First-principles data

We ran r²SCAN+rVV10 on the reaction Ga-O + H2 → Ga-H + H-O of one molecule with one Ga-O bond in InGaZnO4 with an amorphous structure (at one 2.11 Å bond picked as typical, with the attacked Ga bonded to 5 O, and the leaving O to 1 Zn, 2 In and 1 Ga at angles of 98°, 110° and 139° to the bond, in the product) (remark: a learned potential made the glass; other bonds change too; reducing the cations instead may be far more favourable) and found that its net Bader charge of the gallium atom under attack is 1.79 e, its AIM charge on the departing oxygen atom is -1.30 e, its net Bader charge on the reacting molecule's attacking H is -0.39 e and its Bader charge of the transferred hydrogen is 0.64 e.
We ran transition-state theory on r²SCAN+rVV10 on the reaction EtSH → C2H5S* + H* (by C-H scission; EtSH = ethanethiol) on clean (110) surface of molybdenum (1.12 nm² cell, gas at 10 Pa) (remark: this method missed its lab check on sticking probabilities; assumes that the H is carried off; with estimated vibrations) and found that its log₁₀ of the net reaction rate per surface site (s⁻¹) at 150 °C, side reactions ignored is 4.5, its log₁₀ of the net reaction rate per surface site (s⁻¹) at 250 °C, side reactions ignored is 4.5, its log₁₀ of the net reaction rate per surface site (s⁻¹) at 350 °C, side reactions ignored is 4.4 and its log₁₀ of the net reaction rate per surface site (s⁻¹) at 450 °C, side reactions ignored is 4.4.
When a C atom (bonded to H and 2 C; one of 3 alike) of intact adsorbed pyridine on bare, unpassivated (-111) surface of the monoclinic polymorph of HfO2 (coverage 0.76 per nm²) is calculated with PBEsol ΔSCF on r²SCAN+rVV10 geometries (remark: its lab check passed, but had no case like this), the C 1s core ionization energy (relative to the vacuum level of the surface with no adsorbate, calibrated using one experimental peak) is 290.93 eV.
We ran transition-state theory on rev-vdW-DF2//r²SCAN+rVV10 on HfCl4 adsorbed on Ru(0001) with 1 ML of H in fcc hollow sites (1.01 nm² cell, gas at 10 Pa) (remark: not checked against measurements; another reaction may be faster) and found that its common logarithm of the fraction of sites occupied by the intact molecule at equilibrium at 250 °C, disregarding reactions is -9.2.
We ran PBEsol on r²SCAN geometries on the Al PKA in Al2O3 (corundum structure, bonded to 6 O, 190-atom cell at 0 K, kicked along [0.57 0.43 -1 -0.31], 3° from pointing at a bonded neighbour, on a line that passes 0.1 Å from the O atom 1.9 Å ahead, one trajectory after a recoil of 39.1 eV) (remark: not checked against measurements) and found that its highest potential energy of any trajectory frame, referenced to the ideal crystal is 25.51 eV.
We ran r²SCAN+rVV10 on the band of the O-H stretch of hydrogen-bonded OH bonded to Si (one mode per cell) at the reacting site after the step O-H* + O-MoCl4* → (O)2MoCl3* + HCl (earlier: MoCl5 binds at O-H and loses Cl as HCl) on amorphous SiO2 with a surface OH density of 4.1 nm⁻² (1.5 nm² cell) (remark: not checked against measurements; one small patch, and a learned potential made the glass; the product may have lower forms) and found that its infrared band strength per cell for out-of-plane polarisation is 26 km/mol.
When the reaction H2O* → OH* + H* on Si-terminated C54-TiSi2(111) is calculated with harmonic transition-state theory on rev-vdW-DF2 (remark: this method missed its lab check on barriers), the decadic logarithm of the forward rate coefficient in s⁻¹ at 200 °C is 8.2, the decadic logarithm of the forward rate coefficient in s⁻¹ at 300 °C is 8.9, the decadic logarithm of the forward rate coefficient in s⁻¹ at 400 °C is 9.4, the log10 kb (s⁻¹ per site, unit coverages) at 300 °C is 2.3 and the log10 of the reactive sticking probability at 300 °C is -3.9.
We ran ωB97X-D3(BJ) on gaseous MnH(CO)5⁺ (doublet, cation of: pentacarbonylhydridomanganese) and found that its minimum Hirshfeld spin population on a single CO ligand is -0.02 and its maximum net Hirshfeld spin population (α − β) on one metal-bound CO is 0.05.
We ran HSE06 on Ta on Si's site in diamond cubic Si (Fd-3m) (charge 0, spin 1/2, about D2d symmetry, nucleus: Si with 3 Si at 2.35 Å and 1 Ta at 2.51 Å, 2.51 Å from the atom with the most spin, mean of 4 alike) (remark: the isotropic part lacks core polarization) and found that its ²⁹Si principal hyperfine coupling constant (smallest in magnitude) is 27.9 MHz, its ²⁹Si hyperfine parameter A2 (principal values ordered by magnitude) is 29.0 MHz and its largest-magnitude principal value of the ²⁹Si hyperfine tensor is 31.4 MHz.
When Fe_B in zincblende BN is calculated with r2SCAN, the no. of unpaired e⁻ (charge +1) is 0.0, the no. of unpaired e⁻ (charge -1) is 4, the no. of unpaired e⁻ (charge -2) is 3, the μ_Fe in the PAW sphere at defect charge state q = -1 is 3.17 Bohr magnetons and the μ_Fe in the PAW sphere at defect charge state q = -2 is 2.23 Bohr magnetons.
We ran rev-vdW-DF2 with HSE06 band edges on interstitial Mg in monoclinic As2Se3 (P21/c) (with the pure elements as reservoirs) (remark: a lower state may be missing; not checked against measurements) and found that its defect formation energy E^f for a mid-gap Fermi level is -1.38 eV and its stable charge state q at midgap EF is 2 e.
When an O atom (bonded to 1 In and 2 Ga; 3.06 Å from the defect) at an O vacancy holding one H (charge +1; as H on metal; the missing O was bonded to 1 In and 2 Ga; nearest metals Ga at 1.8 Å, Ga at 2.2 Å, In at 2.3 Å, In at 3.2 Å and Ga at 3.2 Å) in amorphous In-Ga mixed oxide with a molar In-to-Ga ratio of 3:1 is calculated with HSE06 on r²SCAN geometries (remark: such values missed their lab check; a learned potential made the glass; the sign means little, as η is near 1), the ¹⁷O quadrupole coupling C_Q (eQV_zz/h) is -4.32 MHz.
We ran PBE0-D3(BJ)//ωB97X-D3(BJ) on gaseous Ru(EtCp)Et(CO) (name: carbonyl(ethyl)(ethylcyclopentadienyl)ruthenium) (remark: not checked against measurements) and found that its IE_v is 7.33 eV, its adiabatic ionization energy (AIE) is 6.88 eV, its adiabatic electron affinity including structural rearrangement of the anion is 0.66 eV and its anion VDE (rearranged anion structure) is 1.70 eV.
We ran HISS on a Si dangling bond (backed by three Si) near the interface of HfSiO4 on Si(001) (0.5 Å into the Si from interface 2, the lower (001) face of Si against HfSiO4, total charge 0, reaction: Si• + H2 → Si-H + H) (remark: one path at one site in one model; the released atom ends up bonded, not free; an end point may not be fully relaxed; the same calculation in HSE06 missed its lab check) and found that its EIS − E(DB⁰) − E(H2, gas) is 0.10 eV and its reaction energy for infinitely separated reactants and products is 1.01 eV.